DFT results

When Pd5Ag2Te [I4mm, no. 107] (+1.2% strain applied along the [001] axis) is calculated with rSCAN, the DOS within ~0.2 eV of EF is 0.422 states/eV per atom.
When ordered Sb0.5P0.5As2Al2 [Imm2, no. 44] (external pressure of 4 GPa) is calculated with GGA-PBEsol, the DOS within ~0.2 eV of EF is 0.300 states/eV per atom.
We ran AM05 on famatinite-type Cu3AsSe4 (+5.4% shear, axes [100] and [001]) and found that its DOS within ~0.2 eV of EF is 0.421 states/eV per atom, its ΔE vs. the undeformed cell is 5.745 meV per atom and its shearing stress is 1.503 GPa.
We ran HSE06 on ZnPbH6 [R-3m] and found that its DOS within ~0.2 eV of EF is 0.148 states/eV per atom.
When Y2Fe2In [Cmmm] (+1.6% biaxial strain in the (010) plane) is calculated with HSE06, the DOS within ~0.2 eV of EF is 0.514 states/eV per atom, the ΔE vs. the undeformed cell is 5.088 meV per atom and the mean in-plane stress σ∥ (positive = tensile) is 2.301 GPa.
We ran LDA on Pb5Si4C [Imm2] (on the lattice of Sn5Si4C) and found that its DOS within ~0.2 eV of EF is 0.377 states/eV per atom.
When ScPd2Al3 [P6/mmm, no. 191] is calculated with optB88-vdW+SOC, the DOS within ~0.2 eV of EF is 0.439 states/eV per atom.
We ran GGA-PBEsol on Pt3Cu4 [R3m] (+1% biaxial strain in the (0001) plane) and found that its DOS within ~0.2 eV of EF is 0.519 states/eV per atom, its ΔE vs. the undeformed cell is 3.230 meV per atom and its mean in-plane stress σ∥ (positive = tensile) is 3.788 GPa.
When Sc3HfAg4 [P4/mmm] is calculated with GGA-PBEsol, the DOS within ~0.2 eV of EF is 0.999 states/eV per atom, the Voigt–Reuss–Hill shear modulus is 26.09 GPa, the Hill-averaged Young's modulus is 71.93 GPa, the C11 is 109.4 GPa, the C12 is 93.10 GPa and the C13 is 91.43 GPa.
We ran HSE06 on bcc niobium (-2% strain applied along the [001] axis) and found that its DOS within ~0.2 eV of EF is 1.256 states/eV per atom and its Fermi-surface average of vF is 6.656 10⁵ m/s.
When RhCo2Pt2 [C2/m] is calculated with SCAN+rVV10, the DOS within ~0.2 eV of EF is 0.841 states/eV per atom, the spin polarization near the Fermi level is -24.97 % and the maximum local spin moment is 2.155 μB.
We ran r²SCAN on HfZrTa2NbC5 [Imm2, no. 44] (-3% isotropic strain within the (001) plane) and found that its DOS within ~0.2 eV of EF is 0.292 states/eV per atom, its ΔE vs. the undeformed cell is 45.17 meV per atom and its mean in-plane stress σ∥ (positive = tensile) is -21.42 GPa.